At the DFT-r2SCAN level, an excess La atom dissolved in fluorosilicate glass (SiOF) at 7% F (charge state +1, averaged over cells) (remark: not checked against measurements; the glass is a bond-switching model; charge or spin leaves the guest in some cells; a lower path may be missing) shows a barrier to migrate 10 Å from its lowest site of 2.29 eV.
At the DFT-r2SCAN level, an extra Ru atom in amorphous Y2Si2O7 (charge 0, mean over cells) (remark: not checked against measurements; a learned potential made the glass; a saddle is unconfirmed) shows a barrier to migrate 10 Å from its lowest site of 2.68 eV.
According to DD-PBE0 on r²SCAN geometries, aluminum interstitial in amorphous GeO₂ (charge state +1, averaged over cells) (remark: not checked against measurements; a learned potential made the glass; a lower path may be missing) has a barrier to migrate 10 Å from its lowest site of 4.24 eV.
According to r²SCAN+rVV10 on r²SCAN geometries, an interstitial Cs atom in organosilicate glass (SiCOH) with 25% CH₂ bridges (charge state +1, averaged over cells) (remark: not checked against measurements; the glass is a bond-switching model; a lower path may be missing) has a barrier to migrate 10 Å from its lowest site of 1.45 eV.
At the DD-PBE0 on r²SCAN geometries level, an extra cobalt atom in organosilicate glass (SiCOH) in which every Si bears one methyl group (charge state 0, averaged over cells) (remark: not checked against measurements; the glass is a bond-switching model; charge or spin leaves the guest in some cells; an electronic state is unsure; a lower path may be missing; a saddle is unconfirmed) shows a barrier to migrate 10 Å from its lowest site of 2.48 eV.
At the DD-PBE0 on r²SCAN geometries level, ruthenium interstitial in amorphous Nb₂O₅ (charge state +3, averaged over cells) (remark: not checked against measurements; a learned potential made the glass) shows a barrier to migrate 10 Å from its lowest site of 2.29 eV.
According to HSE06 on r²SCAN geometries, ruthenium interstitial in amorphous La₂Si₂O₇ (charge state 0, averaged over cells) (remark: not checked against measurements; a learned potential made the glass) has a barrier to migrate 10 Å from its lowest site of 2.11 eV.
At the HSE06 on r²SCAN geometries level, an extra Cu atom in hydrogenated amorphous carbon (a-C:H) with 36% H (charge +1, mean over cells) (remark: not checked against measurements; the glass is a bond-switching model) shows a barrier to migrate 10 Å from its lowest site of 2.02 eV.
According to PBEsol on r²SCAN geometries, lithium interstitial in hydrogenated SiCN glass, 39 at.% hydrogen (charge state +1, averaged over cells) (remark: not checked against measurements; the glass is a bond-switching model) has a barrier to migrate 10 Å from its lowest site of 1.07 eV.
At the DD-PBE0 on r²SCAN geometries level, an extra Li atom in hydrogenated amorphous silicon carbide (SiC:H) with 42% H (charge state +1, averaged over cells) (remark: not checked against measurements; the glass is a bond-switching model) shows a barrier to migrate 10 Å from its lowest site of 0.57 eV.
At the DFT-r2SCAN level, an interstitial Mg impurity in a-Si:H with hydrogen concentration of 10 at.% (charge state 0, averaged over cells) (remark: not checked against measurements; a learned potential made the glass; a saddle is unconfirmed; charge or spin leaves the guest in some cells; may be too low, as a lower state was found) shows a barrier to migrate 10 Å from its lowest site of 2.09 eV.
According to DD-PBE0 on r²SCAN geometries, an extra Na atom in organosilicate glass (SiCOH) with one methyl group to each Si (charge +1, mean over cells) (remark: not checked against measurements; the glass is a bond-switching model) has a barrier to migrate 10 Å from its lowest site of 0.76 eV.
According to DFT-r2SCAN, magnesium interstitial in amorphous Si₂N₂O (charge state 0, averaged over cells) (remark: not checked against measurements; a learned potential made the glass; a lower path may be missing; the guest binds to a flaw of the glass in some cells) has a barrier to migrate 10 Å from its lowest site of 3.28 eV.
At the PBEsol on r²SCAN geometries level, an interstitial Zn atom in organosilicate glass (SiCOH) with 25% CH₂ bridges (charge state 0, averaged over cells) (remark: not checked against measurements; the glass is a bond-switching model) shows a barrier to migrate 10 Å from its lowest site of 2.57 eV.
According to DFT-r2SCAN, sp²-bonded amorphous BN with a single Sn interstitial (charge state +1, averaged over cells) (remark: not checked against measurements; the glass is a bond-switching model; a lower path may be missing; may be too low, as a lower state was found; charge or spin leaves the guest in some cells) has a barrier to migrate 10 Å from its lowest site of 3.34 eV.
At the DFT-r2SCAN level, one Ru atom inserted into an a-C:H network containing 36% hydrogen (charge state 0, averaged over cells) (remark: not checked against measurements; the glass is a bond-switching model; a saddle is unconfirmed) shows a barrier to migrate 10 Å from its lowest site of 3.59 eV.
According to HSE06 on r²SCAN geometries, aluminum interstitial in amorphous ZrSiO₄ (charge state +1, averaged over cells) (remark: not checked against measurements; a learned potential made the glass; charge or spin leaves the guest in some cells; an electronic state is unsure) has a barrier to migrate 10 Å from its lowest site of 3.64 eV.
According to r²SCAN+rVV10 on r²SCAN geometries, an extra Rh atom in hydrogenated amorphous silicon nitride (SiN:H) with 20% H (charge 0, mean over cells) (remark: not checked against measurements; the glass is a bond-switching model; the guest binds to a flaw of the glass in some cells) has a barrier to migrate 10 Å from its lowest site of 2.32 eV.
At the DFT-r2SCAN level, an extra Mo atom in organosilicate glass (SiCOH) with CH2 as a quarter of its bridges (charge 0, mean over cells) (remark: not checked against measurements; the glass is a bond-switching model; an electronic state is unsure; a lower path may be missing) shows a barrier to migrate 10 Å from its lowest site of 3.09 eV.
According to HSE06 on r²SCAN geometries, an interstitial Li in p-OSG (SiCOH), CH3/Si = 2/3 (charge state 0, averaged over cells) (remark: not checked against measurements; the glass is a bond-switching model) has a barrier to migrate 10 Å from its lowest site of 0.49 eV.
At the HSE06 on r²SCAN geometries level, an extra Ru atom in borophosphosilicate glass with three B and two P to 14 Si (charge +1, mean over cells) (remark: not checked against measurements; the glass is a bond-switching model) shows a barrier to migrate 10 Å from its lowest site of 1.42 eV.
At the DD-PBE0 on r²SCAN geometries level, an excess Mo atom dissolved in fluorosilicate glass (SiOF) at 7% F (charge state 0, averaged over cells) (remark: not checked against measurements; the glass is a bond-switching model; a saddle is unconfirmed) shows a barrier to migrate 10 Å from its lowest site of 2.50 eV.
At the PBEsol on r²SCAN geometries level, copper interstitial in amorphous Na₂Si₂O₅ (charge state +1, averaged over cells) (remark: not checked against measurements; a learned potential made the glass; a saddle is unconfirmed; a lower path may be missing) shows a barrier to migrate 10 Å from its lowest site of 1.83 eV.
According to DFT-r2SCAN, an interstitial Sb in p-OSG (SiCOH), CH3/Si = 2/3 (charge state 0, averaged over cells) (remark: not checked against measurements; the glass is a bond-switching model; charge or spin leaves the guest in some cells; a saddle is unconfirmed) has a barrier to migrate 10 Å from its lowest site of 2.28 eV.